DFT results

[harmonic transition-state theory on rev-vdW-DF2] Ti(NH2)(HI)I2* → Ti(NH2)I2* + HI* on N/Ti-terminated TiN(100) (remark: this method missed its lab check on barriers; the path may not begin at the reactant's pose): log10 of the backward rate constant in s⁻¹ (300 °C, per site at unit coverages) = 11.8
[harmonic transition-state theory on optB88-vdW//rev-vdW-DF2] reaction Zn(Me-amd)(C2H5)* → Zn(Me-amd)* + C2H5* on Ru(0001), Me-amd: N,N'-dimethylacetamidinate (remark: the same calculation in rev-vdW-DF2 missed its lab check on barriers; no saddle, as the path falls straight to the products; a reactant or product has no intact minimum): log10 of the backward rate constant in s⁻¹ (300 °C, per site at unit coverages) = 7.6
[harmonic transition-state theory on rev-vdW-DF2] loss of a C atom from COH* to the Si-terminated CoSi2(111) surface, leaving OH* + C* (remark: this method missed its lab check on barriers; the surface itself rearranges; a lower minimum than the products' lies just after the saddle): log10 of the backward rate constant in s⁻¹ (300 °C, per site at unit coverages) = 2.8
[harmonic transition-state theory on rev-vdW-DF2] the reaction cyclo[CH2CH2CHCHCH]* → CpH* + H* on Si-terminated tetragonal MoSi2(112) (remark: this method missed its lab check on barriers): log10 of the backward rate constant in s⁻¹ (300 °C, per site at unit coverages) = 3.3